{"formula": "CsPuSiS4", "sg": "P-1", "xc": "HSE06", "computed direct band gap [eV]": 2.92}
{"formula": "Tl2MnScO6", "sg": "P1", "xc": "HSE06", "computed direct band gap [eV]": 1.65, "computed fundamental gap including spin–orbit effects [eV]": 1.62}
{"formula": "C16H15NO2S", "sg": "P-1", "xc": "HSE06", "computed direct band gap [eV]": 3.65, "computed fundamental gap including spin–orbit effects [eV]": 3.59}
{"formula": "LaCuZnAs2", "sg": "P3m1", "xc": "HSE06", "computed direct band gap [eV]": 1.08, "computed fundamental gap including spin–orbit effects [eV]": 0.41}
{"formula": "C6H17NO2P2", "sg": "P-1", "xc": "HSE06", "computed direct band gap [eV]": 6.19, "computed fundamental gap including spin–orbit effects [eV]": 6.19}
{"formula": "Cu2ZrTe2Se", "sg": "C2/m", "xc": "HSE06", "computed direct band gap [eV]": 0.57, "computed fundamental gap including spin–orbit effects [eV]": 0.18, "computed lowest direct bandgap including spin-orbit interaction [eV]": 0.50}
{"formula": "BaMgTaN3", "sg": "Cmcm", "xc": "HSE06", "computed direct band gap [eV]": 2.84, "computed fundamental gap including spin–orbit effects [eV]": 2.62, "computed lowest direct bandgap including spin-orbit interaction [eV]": 2.82}
{"formula": "Sc4SeS5", "sg": "C2/m", "xc": "HSE06", "computed direct band gap [eV]": 0.99, "computed fundamental gap including spin–orbit effects [eV]": 0.96}
{"formula": "Se2O2F2", "sg": "C2", "xc": "HSE06", "computed direct band gap [eV]": 2.30, "computed fundamental gap including spin–orbit effects [eV]": 2.29}
{"formula": "SrTm2S4", "sg": "Pnma", "xc": "HSE06", "remark": "4f levels left out", "computed direct band gap [eV]": 2.73}
{"formula": "Al2Te2Se", "sg": "Imm2", "xc": "HSE06", "computed direct band gap [eV]": 2.70, "computed fundamental gap including spin–orbit effects [eV]": 2.58, "computed lowest direct bandgap including spin-orbit interaction [eV]": 2.70}
{"formula": "Tm6WO12", "sg": "R-3", "xc": "HSE06", "remark": "4f levels left out", "computed direct band gap [eV]": 4.55, "computed fundamental gap including spin–orbit effects [eV]": 4.36, "computed lowest direct bandgap including spin-orbit interaction [eV]": 4.44}